Calculated properties

1. Si2ZrTiO8 (Pmm2): PBEsol volume per atom 11.0 Å³/atom
2. Pb3HfSn2O9 (Cmmm): PBE volume per atom 14.2 Å³/atom
3. ScGaO3 (R3c), on the lattice of InGaO3: PET-OMAD-S (machine-learned potential) elastic constant C44 62.94 GPa
4. CoCu2Ni (Cmmm): EAM (force field) bulk modulus 146 GPa
5. Zn4SnGeSi2N8 (P1): PBE volume per atom 11.6 Å³/atom
6. Mg3MnZn2O6 (P3m1), P3m1 order with 12% unlike pairs: r2SCAN volume per atom 12.1 Å³/atom
7. IrAl2 (P4/mmm): revPBE near-Fermi-level density of states (DOS, window half-width ≈ 0.2 eV) 0.313 states/eV per atom, ⟨v_F⟩ 8.660 10⁵ m/s, isotropic shear modulus μ (Hill approximation) 71.11 GPa, isotropic Young's modulus in the Voigt–Reuss–Hill (VRH) scheme 183.5 GPa, elastic constant C11 283.6 GPa, elastic constant C12 34.27 GPa
8. ordered W0.5Mo0.5O3 (Pmma), -2% biaxial strain in the (100) plane: PBE volume per atom 13.9 Å³/atom
9. Pd, +2% biaxial strain in the (001) plane: PET-OMAD-S (machine-learned potential) total energy per atom referenced to zero strain 2.453 meV atom⁻¹, mean in-plane normal stress in the tension-positive convention 1.344 GPa
10. ZrSn3Se8 (R-3m), on the lattice of ZrSn3S8: PBE calculated band gap E_g 0.00 eV
11. W3VSi8 (P2/m): RPBE (remark: doubtful: it includes the strain energy of another functional's geometry) E_form -0.33 eV/atom
12. GdRu2 (Fd-3m): LDA calculated band gap E_g 0.00 eV